* MnCo3PbGa3 (space group R3): GGA-PBE (remark: doubtful) D(E) averaged from about 0.2 eV below to about 0.2 eV above E_F 0.344 states/eV per atom, spin polarization around the Fermi energy -21.27 %
* Ga2PSb (space group R3m): revTPSS D(E) averaged from about 0.2 eV below to about 0.2 eV above E_F 0.031 states/eV per atom
* L12 AuCu3 (space group Pm-3m), -1.6% biaxial strain in the (001) plane: GGA-PBEsol D(E) averaged from about 0.2 eV below to about 0.2 eV above E_F 0.281 states/eV per atom, strain energy per atom 3.478 meV atom⁻¹, avg. in-plane stress (+ = tension) -2.929 GPa
* Lu2Y (space group R-3m): GGA-PBE D(E) averaged from about 0.2 eV below to about 0.2 eV above E_F 1.450 states/eV per atom, average electron speed at the Fermi level 2.705 10⁵ m/s
* D022 NbAl3, +2.25% biaxial strain in the (001) plane, other dimensions held: GGA-PBEsol D(E) averaged from about 0.2 eV below to about 0.2 eV above E_F 0.141 states/eV per atom, strain energy per atom 16.44 meV atom⁻¹, avg. in-plane stress (+ = tension) 7.198 GPa
* Mn6InSb (space group P-6m2), spins ferromagnetic: MS2 D(E) averaged from about 0.2 eV below to about 0.2 eV above E_F 0.673 states/eV per atom, spin polarization around the Fermi energy -12.81 %, largest single-site spin moment (m_max) 1.730 μB
* TaW (space group Cmmm), -3% uniaxial strain along [100]: RPBE D(E) averaged from about 0.2 eV below to about 0.2 eV above E_F 0.712 states/eV per atom, average electron speed at the Fermi level 6.553 10⁵ m/s, strain energy per atom 10.82 meV atom⁻¹, stress along the uniaxial loading direction (positive for tension) -7.378 GPa
* TiNbCN (space group R3m): SCAN D(E) averaged from about 0.2 eV below to about 0.2 eV above E_F 0.337 states/eV per atom, average electron speed at the Fermi level 6.378 10⁵ m/s
* Ag3Pd3Sb2 (space group I-4m2): AM05 D(E) averaged from about 0.2 eV below to about 0.2 eV above E_F 0.491 states/eV per atom
* B4N3Sb (space group Pmm2): GFN1-xTB (tight binding) D(E) averaged from about 0.2 eV below to about 0.2 eV above E_F 0.135 states/eV per atom
* Hg2SSe (space group Amm2), at 1 GPa: LDA D(E) averaged from about 0.2 eV below to about 0.2 eV above E_F 0.419 states/eV per atom, average electron speed at the Fermi level 5.525 10⁵ m/s
* SnWS2Se2, 2D slab: GGA-PBEsol (remark: doubtful) D(E) averaged from about 0.2 eV below to about 0.2 eV above E_F 0.339 states/eV per atom
* Ti2Al3 (space group R-3m), on the lattice of Co2Al3: GGA-PBE D(E) averaged from about 0.2 eV below to about 0.2 eV above E_F 0.913 states/eV per atom
* MnFeTe2, 2D slab, +1% uniaxial strain in its plane, at right angles to a shortest lattice vector: PW91 D(E) averaged from about 0.2 eV below to about 0.2 eV above E_F 0.611 states/eV per atom, spin polarization around the Fermi energy 53.66 %, largest single-site spin moment (m_max) 2.078 μB
* HfTi2Si3 (space group Cmmm), at 12 GPa: GGA-PBE (remark: doubtful) D(E) averaged from about 0.2 eV below to about 0.2 eV above E_F 0.455 states/eV per atom
* GdPtHgAg (space group F-43m): PBEsol+U D(E) averaged from about 0.2 eV below to about 0.2 eV above E_F 0.501 states/eV per atom, average electron speed at the Fermi level 7.128 10⁵ m/s, spin polarization around the Fermi energy 13.38 %, largest single-site spin moment (m_max) 7.073 μB
* rutile NbO2, at 4 GPa: GGA-PBEsol D(E) averaged from about 0.2 eV below to about 0.2 eV above E_F 0.484 states/eV per atom
* WSe3 (space group P4/nmm): GGA-PBEsol (remark: doubtful: it relaxed to a cell whose proportions differ from the given one's by over 8%) D(E) averaged from about 0.2 eV below to about 0.2 eV above E_F 0.342 states/eV per atom, elastic tensor component C11 82.91 GPa, elastic tensor component C12 50.84 GPa, elastic tensor component C13 10.40 GPa, elastic tensor component C33 16.18 GPa, elastic tensor component C44 -0.51 GPa
* NaCl-type YSe, at 1 GPa: SCAN D(E) averaged from about 0.2 eV below to about 0.2 eV above E_F 0.485 states/eV per atom, average electron speed at the Fermi level 8.697 10⁵ m/s
* ZrNbN2 (space group R-3m): GGA-PBEsol D(E) averaged from about 0.2 eV below to about 0.2 eV above E_F 0.358 states/eV per atom, average electron speed at the Fermi level 8.478 10⁵ m/s
* Pb4C3Ge (space group Amm2): r²SCAN D(E) averaged from about 0.2 eV below to about 0.2 eV above E_F 0.173 states/eV per atom
* Ag2CuIn (space group P3m1), +2.25% shear strain between [11-20] and [0001]: GGA-PBEsol D(E) averaged from about 0.2 eV below to about 0.2 eV above E_F 0.286 states/eV per atom, average electron speed at the Fermi level 10.18 10⁵ m/s, strain energy per atom 0.852 meV atom⁻¹, shear stress component 0.769 GPa
* NbWS3Se (space group P3m1): optB88-vdW D(E) averaged from about 0.2 eV below to about 0.2 eV above E_F 0.459 states/eV per atom
* zinc-blende FeN, -0.8% uniaxial strain along [110]: optB88-vdW D(E) averaged from about 0.2 eV below to about 0.2 eV above E_F 0.619 states/eV per atom, average electron speed at the Fermi level 3.759 10⁵ m/s, strain energy per atom 0.445 meV atom⁻¹, stress along the uniaxial loading direction (positive for tension) -1.863 GPa